DFT results

triclinic Ag2Ga2S3Se (P1, #1) was studied in PBEsol+D3(BJ), where its calculated band gap Eg equals 0.63 eV.

Within DFT-PBE, a (100)-oriented slab of Sn (≈12 Å thick, Sn → In substitution at the outermost Sn sites) is found to have a mean nearest-neighbour (NN) spacing of 3.026 Å, a thickness between the outermost atoms of 8.495 Å and a nearest-neighbour separation between a substitutional atom and the host film of 3.246 Å.

Within DFT (LDA), a two-dimensional crystal of α-PbO (P4/nmm, #129) (5-layer) is found to have an electron affinity of 2.97 eV.

The (010) surface plane of orthorhombic Hf2Nb3 (Fmmm, #69) (t_film = 7.4 Å) was studied in DFT-PBE, where its mean nearest-neighbour (NN) spacing equals 2.827 Å, its film thickness measured between the outermost atomic centers equals 4.999 Å and its shortest nearest-neighbor distance equals 2.725 Å.